DFT results

Task: estimate the HSE06 result for wurtzite Al0.75Sc0.25N with Si on 6.25% of the cation sites and compensating vacancies on 2.08% of the cation sites (stress-free, one quasi-random Al32Sc12Si3N48 cell) (remark: this method missed its lab check).
Answer: computed E_g (counting any defect levels) 4.04 eV

Q: What does HSE06 on r²SCAN+rVV10 geometries give for charge-compensated Mg-doped tetragonal Hf₀.₅Zr₀.₅O₂ (P42/nmc) with Mg on 6.25% of cation sites and vacancies on 3.12% of O sites (clamped to the polar phase's (001) plane at -2% biaxial strain, in its own lowest orientation, one quasi-random Hf15Zr15Mg2O62 cell) (remark: not checked against measurements; the tetragonal cell is distorted, and is tetragonal only on average)?
A: The computed E_g (counting any defect levels) is 5.73 eV.

Q: What does RPBE//r²SCAN+rVV10 give for an inhibitor layer of pyrrole (bound by pyrrole → C4H4N* + ½ H2) on clean Mo(110) (1.54 nm² cell) (remark: r2SCAN+rVV10 missed its lab check on layers' densities and losses; the full layer is unfavourable at 200 °C and 100 Pa)?
A: The maximum coverage before sites run out or added molecules gain over 2.0 eV less than the first is 3.9 molecules per nm².

Q: What does harmonic transition-state theory on r²SCAN+rVV10//rev-vdW-DF2 give for H atom transfer from adsorbed CH₃CH₂CH to the Si-terminated NiSi₂(111) surface, leaving CH₃CH₂C* (remark: the same calculation in rev-vdW-DF2 missed its lab check on barriers)?
A: The 200 °C forward rate constant, log10(k/s⁻¹) is -2.7, the 300 °C forward rate constant, log10(k/s⁻¹) is 0.1, the 400 °C forward rate constant, log10(k/s⁻¹) is 2.1 and the log10(k_rev/s⁻¹) at 300 °C, per site at unit coverages is 4.7.

Task: estimate the LAK on r²SCAN geometries result for an O atom (bonded to 2 In and 1 Ga; 3.27 Å from the defect) at interstitial H (charge +1; as a hydroxyl; nearest metals Ga at 2.4 Å, Ga at 2.6 Å, In at 2.7 Å, In at 2.8 Å and Ga at 2.9 Å) in amorphous InGaZnO₄ quenched at 270 K/ps (remark: such values missed their lab check; a learned potential made the glass).
Answer: nuclear quadrupole coupling constant C_Q of ¹⁷O 5.29 MHz

Q: What does r²SCAN give for Ru at the Rh(111)/α-quartz SiO₂(0001) coincidence interface with O-terminated SiO₂ (substituting for Rh 1.0 Å from the interface plane, one solute atom per 0.81 nm², matched at 13:4 surface cells, rotated by 13.9°, SiO2 strained by -1.5% and -1.5%) (remark: not checked against measurements; an idealized interface, with no sites tried inside the SiO2)?
A: The solute binding energy relative to a substitutional site in bulk Rh, negative if bound is -0.01 eV.

Task: estimate the RPBE on rescaled rev-vdW-DF2 geometries result for Pt-doped stepped Rh(211) (one dopant atom on the Rh site 2.2 Å below the surface) (remark: the same calculation in rev-vdW-DF2 missed its lab check on pure metals).
Answer: substitution energy E_sub (Pt on the Rh site, elemental solid reference states) -0.05 eV and energy of the impurity at this site relative to the same kind of site 4.5 Å deep (negative means more stable here) 0.01 eV

Task: estimate the harmonic transition-state theory on RPBE//rev-vdW-DF2 result for the reaction CH3C(CH2)CH3* → CH3C(CH)CH3* + H* on Si-terminated TaSi2(10-12).
Answer: log10(k_rev/s⁻¹) at 300 °C, per site at unit coverages 4.6 and log10 of the reaction probability per incident gas molecule at 300 °C -12.2